RPBE + harmonic transition-state theory on rescaled r2SCAN geometries and vibrations gives C interstitial migration in Al2 Cu1 [I4/mcm] (in the (001) plane, where transport is slowest) (remark: not checked against measurements) a log10 of the diffusivity in m²/s (100 °C) of -30.1, a log10 of the diffusivity in m²/s (400 °C) of -19.2, a log10 of the diffusivity in m²/s (800 °C) of -14.1, an activation energy of diffusion (Arrhenius slope at 400 °C) of 1.81 eV and a log10 of the diffusion prefactor D0 in m²/s (400 °C) of -5.6.

r2SCAN ΔSCF on r2SCAN+rVV10 geometries gives a surface O atom (bonded to 2 Si, and to Mo of the adsorbate; 0.8 Å below the adsorbate-free surface's top heavy atom; one of 2 alike) beside reacted Mo(NMe2)4 (split into C6H18MoN3 (on O) and C2H6N (on Si)) on dried amorphous SiO2, with strained, exposed Si and 1.4 free OH per nm² (coverage 0.69 per nm²) (remark: its lab check passed, but had no case like this; one small patch, and a learned potential made the glass; the surface is metastable, as it has a lower form; other products may be lower; less sure, as electrons probably drifted into a level that the hole pulls down) a core-level O 1s binding energy (from the vacuum level of the adsorbate-free surface, calibrated to one measured line) of 537.75 eV, a core-level O 1s binding-energy shift (relative to the substrate's own line) of -0.42 eV and a final-state (screening) part of the O 1s shift (relative to the substrate's own line) of -0.77 eV.

LAK ΔSCF on r2SCAN geometries gives a Ti atom (bonded to 2 O at 1.88 to 1.90 Å and 5 N at 2.17 to 2.58 Å; 0.4 Å outside the electrode's outer plane) in a stack of sandwich of non-crystalline ZrO2 between TiN(001) slabs (oxygen content raised by 5.2 atoms per nm²) (remark: atoms' shifts narrowly missed their lab check; one small model of the interface) a core-level Ti 2p3/2 binding energy (from the Fermi level, calibrated to one measured line) of 456.25 eV and a core-level Ti 2p binding-energy shift (relative to the mean line inside the electrode) of 1.28 eV.

LAK on r2SCAN geometries predicts that the metal with the most spin at an O vacancy (charge +1) in InGaZnO4 in the amorphous phase (remark: not checked against measurements; a learned potential made the glass; the isotropic part lacks core polarization; such forms are almost never the stable ones; some sites may ionize in a larger cell; some sites ionize in HSE06) has an isotropic ⁶⁹Ga hyperfine coupling (mean over 25 sites where that is Ga) of 1783 MHz, an isotropic ⁶⁹Ga hyperfine coupling (lowest of 25 sites where that is Ga) of 808 MHz, an isotropic ⁶⁹Ga hyperfine coupling (highest of 25 sites where that is Ga) of 4725 MHz and a scatter (1σ) of the isotropic ⁶⁹Ga hyperfine coupling (over 25 sites where that is Ga) of 796 MHz.

r2SCAN+rVV10 predicts that the reaction H2O(g) → OH* + H* (dissociative adsorption; OH goes to the In atom and H to the P atom) at the two atoms of one dimer (bare In and bare P) on clean InP(001)-(2×4) in the mixed-dimer model (2.77 nm² slab cell) has a length of the new O-In bond in the product of 2.02 Å and a length of the new H-P bond in the product of 1.42 Å.

HSE06 hybrid DFT gives the v_Ti defect in rutile TiO2 (charge 0, spin 1, about C1 symmetry, nucleus: O with 3 Ti at 1.93 to 2.05 Å, 2.65 Å from the atom with the most spin) (remark: the state is in doubt) a net p spin on the atom (in its PAW sphere) of 0.016 electrons.

transition-state theory on optB88-vdW//r2SCAN+rVV10 predicts that the reaction Hf(NMe2)4 → Hf(NMe2)3* + NMe2* (Hf(NMe2)4 = tetrakis(dimethylamido)hafnium) at a full inhibitor layer of 1,3-dimethylimidazol-2-ylidene (bound by IMe → C5H7N2* + ½ H2; 3.4 per nm²) on clean W(110) surface (surface cell area 1.48 nm², p = 10 Pa) (remark: not checked against measurements; with estimated vibrations) has a log10 of the rate constant of the reaction from the adsorbed state in s⁻¹ (250 °C) of -18.4.

r2SCAN-D4//ωB97X-D3(BJ) predicts that the reactant complex of the gas-phase reaction Al(CH3CH(CH3)O)(CH3)2 + Si(NH2)4 → Al(CH3)2(NH2) + Si(NH2)3(OCH(CH3)2) (singlet; second reactant: a molecular model of an amino group; surface modeled: silicon nitride) (remark: not checked against measurements) has an enthalpy at 298 K relative to the separated reactants of -119.7 kJ/mol.